First-principles data

TbAgTe2 [P-421m] / r²SCANh / high-frequency dielectric constant 9.00 / frequency of the lowest Γ-point optical mode 40 cm^-1 / highest phonon frequency at Γ with the non-analytical term correction 168 cm^-1
Ba2MgTiO5 [Ima2] / r²SCAN+U / high-frequency dielectric constant 4.08 / lowest optic-mode frequency ω_opt,min 71 cm^-1 / highest phonon frequency at Γ with the non-analytical term correction 767 cm^-1 / maximum refractive index n over all polarization directions 2.05 / largest principal Born effective charge of Ti 5.49 e